Formula, Space group, Case, Method, Result
cubic ScN(001) surface, -, 6.7-Å-thick slab, LDA, work function φ 3.8 eV
Zr6CN5, "C2/m, monoclinic", -, SCAN, theoretical bandgap energy 0.0 eV